compound & case & method & remark & electron-impact TICS at 50 eV [Å²] & electron-impact TICS at 70 eV [Å²] & electron-impact TICS at 100 eV [Å²] & electron-impact TICS at 200 eV [Å²] & electron-impact TICS at 500 eV [Å²] & electron-impact TICS at 1000 eV [Å²] \\
\hline
gaseous Ru(PF3)2 & name: bis(trifluorophosphine)ruthenium & binary-encounter-Bethe (BEB) theory on Hartree-Fock orbitals with an ωB97M-V threshold & not checked against measurements; Hartree-Fock's electronic state may differ from DFT's; a ground state's spin is unsure & 12.8 & 14.6 & 15.4 & 13.7 & 8.87 & 5.60 \\